Computed values

compound; symmetry; system; method; result
NaCdF3; R3c; gap: HSE06; the Bethe-Salpeter equation (on r2SCAN's bands); "binding energy of the lowest singlet exciton by the Bethe-Salpeter equation 1.322 eV; height of the first bright exciton above the lowest singlet 850 meV; height of the lowest singlet exciton above the lowest triplet 156.0 meV"
CoGe2; Cmce; -; r²SCAN; volume 14 Å³/atom
Li2Pt2B; P4/mbm; -; GGA-PBEsol; formation energy -0.6 eV/atom
Ba4Sn3; I-43d; -; r2SCAN+rVV10; "density 5.19 g/cm³; energy above competing phases 229 meV/atom; cohesive energy 3.37 eV/atom; states at Fermi level 1.17 per eV per atom"
CaThH4; P4/mmm; -; phonons alone in PBEsol, at 300 K; mean free path of electrons at 300 K 13.9 nm
ScNiSi2; Cmcm; element: Ni; r2SCAN, harmonic; root-mean-square displacement of Ni along one axis at 298 K by r2SCAN 0.072 Å
Pt2Pb; I-42d; -; r2SCAN+rVV10; volume 19 Å³/atom
Y2ZnN2S; P63/mmc; temperature: 300; Boltzmann equation in r2SCAN; "mean lattice thermal conductivity in r2SCAN at 300 K 17.3 W/(m K); lattice thermal conductivity in its worst direction at 300 K by the Boltzmann equation in r2SCAN 12.73 W/(m K); ratio of the best direction's lattice thermal conductivity to the worst's at 300 K by the Boltzmann equation in r2SCAN 1.54; mean width of the phonons, as a share of their frequency, at 300 K by the Boltzmann equation in r2SCAN 0.9 %; share of the lattice thermal conductivity that is tunnelling between modes at 300 K by the Boltzmann equation in r2SCAN 1 %"